Calculated properties

formula & space group & case & method & result \\
\hline
cubic Ir1 Pd3 & #221 & in the IrRh$_{3}$ lattice & PBEsol+DMFT & largest lasting moment of a d shell in the paramagnet 0.045 μB; largest instantaneous moment of a d shell 0.765 μB; mass enhancement of the quasiparticles 1.052 \\
trigonal La1 Mo1 O6 Sb1 & #149 & - & PBEsol+DMFT & largest lasting moment of a d shell in the paramagnet 0.047 μB; largest instantaneous moment of a d shell 1.606 μB \\
orthorhombic B1 Ni1 Ta1 & #63 & external pressure of 4 GPa & PBEsol+DMFT & largest lasting moment of a d shell in the paramagnet 0.060 μB; largest instantaneous moment of a d shell 1.042 μB; mass enhancement of the quasiparticles 1.189 \\
Hf3VC3N & Cm & on the lattice of Ti3VC3N & PBEsol+DMFT & largest lasting moment of a d shell in the paramagnet 0.035 μB; largest instantaneous moment of a d shell 1.714 μB; mass enhancement of the quasiparticles 1.072 \\
L12 Pd3Sn & Pm-3m & - & PBEsol+DMFT & largest lasting moment of a d shell in the paramagnet 0.019 μB; largest instantaneous moment of a d shell 0.673 μB; mass enhancement of the quasiparticles 1.027 \\
cubic Cd1 Fe1 Ir2 & #225 & - & PBEsol+DMFT & largest lasting moment of a d shell in the paramagnet 2.885 μB; largest instantaneous moment of a d shell 3.036 μB \\
tetragonal C6 Ti1 W3 Zr2 & #99 & under biaxial strain of +2% in the (100) plane & PBEsol+DMFT & largest lasting moment of a d shell in the paramagnet 0.077 μB; largest instantaneous moment of a d shell 1.517 μB; mass enhancement of the quasiparticles 1.015 \\
monoclinic Fe4 Mn1 Pt3 & #6 & under biaxial strain of +1% in the (001) plane & PBEsol+DMFT & largest lasting moment of a d shell in the paramagnet 2.705 μB; largest instantaneous moment of a d shell 3.169 μB \\
tetragonal Ni2 S1 Se1 & #115 & - & PBEsol+DMFT & largest lasting moment of a d shell in the paramagnet 0.217 μB; largest instantaneous moment of a d shell 1.012 μB; mass enhancement of the quasiparticles 1.664 \\
tetragonal N1 Pt1 Ti2 V1 & #123 & -1.5% (110) biaxial strain, out-of-plane dimension fixed & PBEsol+DMFT & largest lasting moment of a d shell in the paramagnet 0.589 μB; largest instantaneous moment of a d shell 1.932 μB; mass enhancement of the quasiparticles 1.489 \\
hexagonal Ni1 Sn8 & #189 & - & PBEsol+DMFT & largest lasting moment of a d shell in the paramagnet 0.027 μB; largest instantaneous moment of a d shell 0.964 μB; mass enhancement of the quasiparticles 1.034 \\
tetragonal Au4 Ni3 & #139 & +2.4% [100] uniaxial strain & PBEsol+DMFT & largest lasting moment of a d shell in the paramagnet 0.381 μB; largest instantaneous moment of a d shell 1.023 μB; mass enhancement of the quasiparticles 2.425 \\